DFT results

crystal  case  theory  remark  segregation energy from a substitutional site in bulk Ru (negative if bound) [eV]
hcp Ru (11-24)[1-100] symmetric tilt grain boundary containing Si  solute replacing Ru at 1.2 Å from the GB plane, coverage of 1 atom per 0.65 nm²  r²SCAN  this method missed its lab check  -1.11